Crystal; Symmetry; Theory; Remark; Energy of mixing ΔE_mix (reference states: LuAlO3 and GaAlO3, both in space group R32) [meV/atom]
LuGaAl2O6; #146; DFT (PBEsol); doubtful: it includes the strain energy of another functional's geometry; -2.873